Computed values

Q: What does mBEEF give for LaPd2Sb (space group Fm-3m)?
A: The formation energy is -0.90 eV/atom.

Task: estimate the vdW-DF3-opt1 result for Cu₂AgPSe₄ (space group I4̄2m).
Answer: volume 21.5 Å³/atom

Task: estimate the HSE06+D3(BJ) result for V₂Se₅ (space group Pmmn).
Answer: volume 26.7 Å³/atom

Q: What does PBE0 give for B₃N₂P (space group Fmm2) (under 3 GPa)?
A: The theoretical smallest direct gap is 1.961 eV and the median energy of the optical transitions is 7.046 eV.